Simulation summary

PBE0-D3(BJ)//ωB97X-D3(BJ) predicts that the gas-phase dissociative electron attachment e⁻ + SiCl2(NHMe2) → SiCl(NHMe2) + Cl⁻ (remark: not checked against measurements) has a thermochemical threshold energy at 0 K of 0.87 eV.

r2SCAN+rVV10 gives tetragonal (P42/nmc) Hf0.5Zr0.5O2 with Sn on 6.25% of the cation sites (clamped to the polar phase's (111) plane at 0% biaxial strain, in its own lowest orientation, one quasi-random Hf15Zr15Sn2O64 cell) (remark: not checked against measurements) a mean optical permittivity of 4.89.

ωB97M-V/SMD//B3LYP-D4 gives the aqueous cleavage of the Si-O bond of Si(CH2Cl)(OH)2-OSiH3 (a cluster model of a low-k film or a silane's monolayer) by HF with H3O⁺ (3 further explicit waters, etchant at 1 mol/L, its parts already together, associative path) (remark: this method missed its lab check; in ωB97M-V/SMD it lies below a neighboring minimum, so is no barrier from that side) a Gibbs energy of the second transition state relative to the separated reactants (H transfer, 25 °C) of 41.3 kJ/mol.

transition-state theory on optB88-vdW//r2SCAN+rVV10 predicts that the reaction [C4H9S]* + MoCl5 → Cl* + [C4H9S]MoCl4 at a full inhibitor layer of butanethiol (bound by BuSH → C4H9S* + H*; 0.8 per nm²) on unpassivated a-HfO2 slab without adsorbates (10 Pa gas pressure, 1.19 nm² cell) (remark: not checked against measurements; one patch of a glass that a learned potential made; with estimated vibrations) has a Arrhenius activation energy of the reaction from the adsorbed state (400 °C) of 1.21 eV, a log10 of the rate constant of the reaction from the adsorbed state in s⁻¹ (400 °C) of 4.2, a log10 of the reverse rate constant in s⁻¹ (400 °C) of 7.8, a Arrhenius activation energy of desorption of the gaseous product (400 °C) of 1.15 eV, a log10 of the rate constant of desorption of the gaseous product in s⁻¹ (400 °C) of 10.0 and a log10 of the reaction probability per collision (400 °C) of 0.0.

HSE06 on r2SCAN geometries predicts that an O atom (bonded to 1 In, 1 Ga and 1 Zn; 3.97 Å from the defect) at an O vacancy holding one H (charge -1; as H on metal; the missing O was bonded to 2 Ga and 1 Zn; nearest metals Ga at 2.0 Å, Ga at 2.2 Å, In at 2.6 Å, Zn at 2.6 Å and Ga at 3.3 Å) in amorphous InGaZnO4 of low density (5.24 g/cm³) (remark: such values missed their lab check; a learned potential made the glass; it may ionize in a larger cell; metals trap two of the electrons, and in HSE06 such forms are almost never as stable as charge +1) has a quadrupole coupling C_Q of ¹⁷O of 5.06 MHz.

r2SCAN+rVV10//rev-vdW-DF2 gives SiClF3 adspecies on the Si termination of NiSi2(111) (remark: the same calculation in rev-vdW-DF2 missed its lab check) an adsorption energy (negative if bound) of -0.29 eV and a formation energy (against HF(g), SiH4(g), HCl(g) and H2(g)) of -5.27 eV.

r2SCAN+rVV10 predicts that AlCl3 on the bare (001) surface of TiSi2 in the C54 structure (coverage 0.64 × 10¹⁴ cm⁻², molecular state) (remark: the thin slab distorts; the surface is metastable, as it has a lower form; at best metastable, as a reacted form is lower in r2SCAN+rVV10; a bond of the surface opens) has a net Bader charge on the adsorbate of -0.30 e and a work function change on adsorption of 0.53 eV.

r2SCAN+rVV10 predicts that HNEt2 adsorbed on bare anatase TiO2(101) (coverage 0.86 × 10¹⁴ cm⁻², molecular state) has a shortest bond from adsorbate N to surface Ti of 2.28 Å, a largest change in C-N bond length on adsorption of 0.042 Å and a largest change in C-H bond length on adsorption of -0.015 Å.

DFT (PBEsol) predicts that wurtzite GaN with B on 16.7% of the cation sites ((0001) film at -1% biaxial strain, one quasi-random Ga40B8N48 cell, uniform polarization reversal through the layered hexagonal structure) (remark: the same calculation in r2SCAN+rVV10 missed its lab check; real films switch at far lower fields) has an intrinsic coercive field from the path's steepest slope (forward) of 40.8 MV/cm and an intrinsic coercive field from the path's steepest slope (backward) of 39.3 MV/cm.

transition-state theory on optB88-vdW//r2SCAN+rVV10 gives the reaction HfCl4 → HfCl3* + Cl* at a full inhibitor layer of acetic acid (bound by AcOH → C2H3O* + O* + ½ H2; 3.9 per nm²) on bare Mo(110) slab (10 Pa gas pressure, 1.54 nm² cell) (remark: not checked against measurements; an upper limit; with estimated vibrations) a log10 of the net rate per site in s⁻¹, ignoring competing reactions (150 °C) of 4.2, a log10 of the net rate per site in s⁻¹, ignoring competing reactions (250 °C) of 4.1 and a log10 of the net rate per site in s⁻¹, ignoring competing reactions (350 °C) of 3.7.

r2SCAN molecular dynamics gives the recoil ejection of SiCl from the surface of Si(100)-(2×1), with one Cl on each dimer atom (kick along the outward normal to the group SiCl as a whole, which has 3 Si-Si bonds to the surface and whose Si lies 1.94 Å below the highest atom, 1.18 nm² cell at 0 K, one trajectory after a recoil of 9.525 eV) a kinetic energy of the SiCl along the normal (at 9.72 fs) of 8.56 eV, a kinetic energy of the SiCl along the normal (at 20.2 fs) of 6.45 eV, a kinetic energy of the SiCl along the normal (at 33.86 fs) of 3.97 eV, a kinetic energy of the SiCl along the normal (at 50.64 fs) of 2.57 eV, a kinetic energy of the SiCl along the normal (at 69.3 fs) of 1.84 eV and a kinetic energy of the SiCl along the normal (at 91.64 fs) of 1.25 eV.

PBEsol on r2SCAN+rVV10 geometries gives TiO2 (anatase, 16 f.u.) with Sr on 1 of the Ti sites and F on 2 of the O sites (lowest-energy config. found, stress = 0, SG P-4m2, ideal anatase axes, a ≤ b) (remark: this method missed its lab check) an optical permittivity along a of 6.17, an optical permittivity along b of 6.17 and an optical permittivity along c of 5.82.

r2SCAN+rVV10 predicts that the reaction SnH3* + H* → SnH2* + H2(g) (elimination from an adsorbed fragment; the group's H leaves with the other site's H) at the two atoms of one dimer (Ge-SnH3 and Ge-H) on otherwise H-terminated Si(001)-(2×1) (2.36 nm² supercell) has a H-H distance at the transition state (a bond that the reaction forms) of 0.78 Å, a Sn-H distance at the transition state (a bond that the reaction breaks) of 2.39 Å and a Ge-H distance at the transition state (a bond that the reaction breaks) of 2.62 Å.

DFT (r2SCAN) gives an Ru atom dissolved interstitially in amorphous AlN (q = +3, EF = Eg/2 above the VBM, average of the lowest-energy sites of all cells) (remark: not checked against measurements; a learned potential made the glass; charge or spin leaves the guest in some cells) a solution energy (against bulk Ru) of 5.48 eV and a solution energy (against a free Ru atom) of -0.80 eV.

HSE06 on r2SCAN geometries predicts that InGaZnO4:Ge (R3m, 11.1% substitution on the Zn site, [Ge] = 1.4×10²¹ cm⁻³) (crystalline, separate Ga and Zn layers, periodic dopants (q = 0), undoped r2SCAN cell, w/o SOC) (remark: this method missed its lab check) has a Fermi level above the valence band edge of 4.716 eV, a rise of the absorption edge of 1.728 eV, an optical effective mass of the electrons of 0.568 m_e and a unscreened plasma energy of 2.57 eV.

DFT (PBEsol) predicts that the band of the free N-H stretch of hydrogen-bonded NH2 bonded to Hf and Si (one mode per cell) at the reacting site after the step N-H* + Hf(OMe)4 → N-Hf(OMe)3* + MeOH on β-phase Si3N4 (0001) surface with areal densities of 6.0 NH2/nm² and 6.0 NH/nm² (cell area 1.5 nm²) (remark: such values missed their lab check in r2SCAN+rVV10; the product may have lower forms) has a harmonic wavenumber of 3402 cm-1.